Computed values

Within LAK with a full core hole on r²SCAN geometries, an O atom (neighbours Zn at 2.00 Å (which has 4 O), In at 2.04 Å (4 O), In at 2.08 Å (5 O)) in InGaZnO4 in a low-density amorphous state at 5.24 g/cm³ (melt-quench model no. 8, without defects, 1 eV smearing, energy calibration from the experimental ZnO peak position) (remark: such values missed their lab check; a learned potential made the glass) is found to have an O K-edge XANES onset energy at σ = 0.25 Mb of 530.94 eV, a center of gravity of the O K-edge absorption from 528 to 548 eV of 538.31 eV, an energy of the 1st of 2 peaks in the oxygen K-edge X-ray absorption spectrum of 532.6 eV and an E_peak (O K-edge XAS, 2nd of 2 peaks) of 539.4 eV.
P trapped at a vacancy of C in Ti2AlC (P63/mmc) (P in 6-fold Ti coordination) was studied in PBEsol on rescaled r²SCAN geometries (remark: not checked against measurements), where its interstitial P–vacancy binding energy without zero-point correction (positive = attractive) equals 1.69 eV and its zero-point-corrected vacancy binding energy E_bind of interstitial P (ZPE from r2SCAN, positive when binding is favorable) equals 1.66 eV.